First-principles data

Task: estimate the r2SCAN+D4 result for PoO2 in P-3m1.
Answer: density 8.38 g/cm³ and energy above competing phases 369 meV/atom
As measured, PoO2 (Fm-3m) has a density of 8.96 g/cm³.

Q: What does DFT (r2SCAN) give for tetragonal N6Pr3Ta2 in I4/mmm, no. 139?
A: The density is 8.81 g/cm³, the energy above competing phases is -95 meV/atom and the states at Fermi level is 0.15 per eV per atom.

Task: estimate the DFT (PBEsol) result for AlVO4 in P3121.
Answer: density 2.36 g/cm³

Task: estimate the DFT (r2SCAN) result for monoclinic BHO2 in Cc, no. 9.
Answer: density 2.58 g/cm³
Experiment gives BHO2 (I, cubic, P-43n) a density of 2.486 g/cm³.

Task: estimate the DFT (r2SCAN) result for cubic Hg2LiMg in Fm-3m, no. 225.
Answer: density 9.27 g/cm³, energy above competing phases -2 meV/atom, cohesive energy 1.37 eV/atom and states at Fermi level 0.29 per eV per atom

Task: estimate the rev-vdW-DF2 result for trigonal AlCl7Sn2 in P31m, no. 157.
Answer: density 2.86 g/cm³

Q: What does r2SCAN+rVV10 give for trigonal AgCdLaP2 in P3m1, no. 156?
A: The density is 6.29 g/cm³, the energy above competing phases is -19 meV/atom and the cohesive energy is 3.99 eV/atom.

Q: What does DFT (r2SCAN) give for trigonal CuNiSb2 in P-3m1, no. 164?
A: The density is 8.31 g/cm³, the energy above competing phases is 14 meV/atom, the cohesive energy is 3.54 eV/atom and the states at Fermi level is 0.35 per eV per atom.

Task: estimate the DFT (r2SCAN) result for hexagonal CSi3Ti5 in P6_3/mcm, no. 193.
Answer: density 4.50 g/cm³, energy above competing phases -9 meV/atom, cohesive energy 5.87 eV/atom and states at Fermi level 0.56 per eV per atom

Q: What does r2SCAN+rVV10 give for rhombohedral LiMoP2 in R-3m, no. 166?
A: The density is 4.49 g/cm³ and the cohesive energy is 4.23 eV/atom.

Q: What does r2SCAN+rVV10 give for ZrRuSb in F-43m?
A: The density is 8.36 g/cm³, the energy above competing phases is 79 meV/atom, the cohesive energy is 5.81 eV/atom and the states at Fermi level is 1.31 per eV per atom.

Task: estimate the r2SCAN+rVV10 result for cubic H6HgOsSr in F-43m, no. 216.
Answer: density 8.43 g/cm³ and cohesive energy 3.02 eV/atom